Calculated properties

ZnBeO2 (110) (I-42d), d_slab = 4.5 Å; HSE06@PBE; calculated bandgap 4.56 eV
Pd5AlI2 (I4/mmm); vdW-DF-cx; calculated bandgap 0.00 eV
FeI2 (P-3m1), sheet, 3 layers; rVV10; calculated bandgap 0.00 eV
wurtzite BeO (P63mc); HSE06@PBE; calculated bandgap 9.52 eV; vs lab value: band gap 10.6 eV